First-principles data

crystal  space group  method  C13 [GPa]  C33 [GPa]  C44 [GPa]  direction-averaged Drude plasma frequency [eV]  Drude ħω_p (ab-plane component) [eV]  c-axis Drude plasma frequency [eV]
TiZnIn2  P4/mmm  PBEsol  59.75  166.9  56.76  4.579  4.536  4.665